BiO2 [#136], initial structure: Imma | MACE-MPA-0 (machine-learned potential) | enthalpy of formation: -1.2 eV/atom
MnPd5 [Cmmm] | WC | magnetization M: 0.8 μ_B/atom
Co3Ir3Al5Ge [#35] | OFR2 | calculated energy band gap: 0.0 eV
laitakarite (Bi4Se3) [R-3m], +1% biaxial strain in the (10-10) plane | r2SCAN+D3(BJ)-ATM | calculated energy band gap: 0.0 eV
Hf4NiGaN2 [#187] | DFT-PBEsol | DOS within ~0.2 eV of E_F: 0.598 states/eV per atom
TiZnIn [P63/mmc] | DFT (LDA) | DOS within ~0.2 eV of E_F: 0.526 states/eV per atom
BiN2F5 [#71] | HSE06+D3 | cell parameter a: 4.272 angstrom | unit cell dimension b: 7.634 angstrom | lattice parameter c: 9.023 angstrom | ρ_calc: 3.747 g/cm^3 | mean nearest-neighbour (NN) spacing: 1.765 angstrom | distance from bismuth to the closest atom in its first coordination shell: 1.957 angstrom
Ru2CoPt4Ag [#123] | PET-OMat-S (machine-learned potential) (remark: without LO-TO splitting) | highest optical phonon frequency at Γ: 212 cm-1
SrLaNaSTe2 [Cmcm] | PET-OMAD-S (machine-learned potential) | lowest ω_opt(Γ) (< 0 if imaginary): 37.98 cm-1
MgCoCuZn [#47], in the MgRhCuZn lattice | DFT-r2SCAN | mean nearest-neighbour (NN) spacing: 2.643 angstrom | avg. NN distance at the Co site (12 neighbors): 2.693 angstrom
Tl3GaAlSb5 [#44] | rSCAN | DOS within ~0.2 eV of E_F: 0.040 states/eV per atom
Rh3Ag2 [#166] | DFT-PBEsol | enthalpy of formation: 0.1 eV/atom
ordered Mg0.5Cd0.25Zn0.25O [#156] | PBEsol+D4 | hole conductivity effective mass (directional harmonic mean): 0.932 mₑ
ordered Hf2Zr0.5Ti0.5N2O3 [#8], under 2 GPa pressure | DFT-HSE06 | calculated E_g (direct): 3.715 eV | median of the optical transition energies: 8.423 eV
CaLa3Pt2Si2 [#2] | vdW-DF3-opt1 (remark: doubtful: it includes the strain energy of another functional's geometry) | enthalpy of formation: -0.9 eV/atom
ordered In0.625Ga0.375Te0.5Se0.5 [#156] | B1WC | calculated E_g (direct): 0.703 eV